| compound | space group | case | functional | defect formation energy [eV] |
|---|---|---|---|---|
| Pt6Cu5As | Immm | neutral Pt-on-Cu antisite (site 1 of 3), 36-atom cell, from the pure elements | PBEsol | 0.25 |
| PdNiGe | P4/nmm | neutral antisite palladium on the nickel sublattice (PdNi), 24-atom supercell, elemental reference states | r2SCAN | 0.10 |